Simulation summary

Compound	Method	Remark	log10(k_1/s⁻¹), forward step, T = 200 °C	log10(k_1/s⁻¹), forward step, T = 300 °C	log10(k_1/s⁻¹), forward step, T = 400 °C	log10 of the reverse reaction rate per site in s⁻¹ at unit coverages and 300 °C
the reaction SiCl2F* → SiCl2* + F* on Si-terminated tetragonal MoSi2(112)	harmonic transition-state theory on rev-vdW-DF2	this method missed its lab check on barriers; the saddle has no imaginary mode on a rigid slab	7.8	8.5	9.1	6.8